Calculated properties

We ran PBEsol (partly with r²SCAN force constants) + T-matrix and Boltzmann transport on the point defect Br_{O} in α-aluminum(III) oxide ([defect] = 1×10²⁰ cm⁻³, q = +1, ignoring scattering from mobile carriers) (remark: the same calculation in r2SCAN missed its lab check on dopants that give free carriers) and found that its avg. phonon-defect scattering rate (ΔM only, f = 2 THz) is 0.55 ns⁻¹, its avg. phonon-defect scattering rate (ΔM only, f = 3 THz) is 4.0 ns⁻¹, its avg. phonon-defect scattering rate (ΔM only, f = 4 THz) is 27 ns⁻¹, its avg. phonon-defect scattering rate (ΔM only, f = 6 THz) is 130 ns⁻¹, its avg. phonon-defect scattering rate (ΔM only, f = 8 THz) is 63 ns⁻¹ and its avg. phonon-defect scattering rate (ΔM only, f = 12 THz) is 30 ns⁻¹.
When the point defect C_{Si} in beta-trisilicon tetranitride (defect conc. 1E20/cm³, charge 0) is calculated with PBEsol (partly with r²SCAN force constants) + T-matrix and Boltzmann transport (remark: the same calculation in r2SCAN missed its lab check; this method makes the pure crystal's conductivity far too high), the avg. phonon-defect scattering rate (ΔM only, f = 2 THz) is 0.049 ns⁻¹, the avg. phonon-defect scattering rate (ΔM only, f = 3 THz) is 0.29 ns⁻¹, the avg. phonon-defect scattering rate (ΔM only, f = 4 THz) is 0.67 ns⁻¹, the avg. phonon-defect scattering rate (ΔM only, f = 6 THz) is 4.1 ns⁻¹, the avg. phonon-defect scattering rate (ΔM only, f = 8 THz) is 14 ns⁻¹ and the avg. phonon-defect scattering rate (ΔM only, f = 12 THz) is 23 ns⁻¹.
We ran PBEsol (partly with r²SCAN force constants) + T-matrix and Boltzmann transport on the point defect Ti_{In} in bixbyite diindium trioxide (In site with C2 symmetry, charge state +1, free-carrier scattering neglected, defect concentration 1 × 10²⁰ cm⁻³) (remark: the same calculation in r2SCAN missed its lab check on dopants that give free carriers) and found that its avg. phonon-defect scattering rate (ΔM only, f = 0.5 THz) is 0.0057 ns⁻¹, its avg. phonon-defect scattering rate (ΔM only, f = 1 THz) is 0.087 ns⁻¹, its avg. phonon-defect scattering rate (ΔM only, f = 1.5 THz) is 0.43 ns⁻¹, its avg. phonon-defect scattering rate (ΔM only, f = 2 THz) is 1.3 ns⁻¹, its avg. phonon-defect scattering rate (ΔM only, f = 3 THz) is 6.8 ns⁻¹ and its avg. phonon-defect scattering rate (ΔM only, f = 4 THz) is 25 ns⁻¹.
When the point defect Sr_{Ga} in ZB gallium monoarsenide (charge state -1, off-center Sr, free-carrier scattering neglected, defect concentration 1×10²⁰ cm⁻³) is calculated with HSE06 (partly with r²SCAN force constants) + T-matrix and Boltzmann transport (remark: the same calculation in r2SCAN missed its lab check on dopants that give free carriers; from a small supercell, whose images affect the defect strongly), the avg. phonon-defect scattering rate (ΔM only, f = 0.5 THz) is 0.00070 ns⁻¹, the avg. phonon-defect scattering rate (ΔM only, f = 1 THz) is 0.014 ns⁻¹, the avg. phonon-defect scattering rate (ΔM only, f = 1.5 THz) is 0.12 ns⁻¹, the avg. phonon-defect scattering rate (ΔM only, f = 2 THz) is 1.2 ns⁻¹, the avg. phonon-defect scattering rate (ΔM only, f = 3 THz) is 2.3 ns⁻¹ and the avg. phonon-defect scattering rate (ΔM only, f = 4 THz) is 0.37 ns⁻¹.